First-principles data

## Ni dissolved interstitially in low-k organosilicate glass (SiCOH) with two CH3 groups for every three Si, charge state +1, ground-state site in each structural model, averaged over models
r²SCAN results
remark: this method missed its lab check; the glass is a bond-switching model
nearest-neighbor distance of Ni: 2.02 Å